| Formula | Functional | Remark | Electron barrier [eV] | Hole barrier [eV] |
|---|---|---|---|---|
| P-6m2 TaN(10-10) on I-42d ZnSnSb2(100) | r²SCAN+rVV10 with HSE06 band edges | this method failed a lab check: a barrier's change between two metals on one substrate | 0.47 | -0.11 |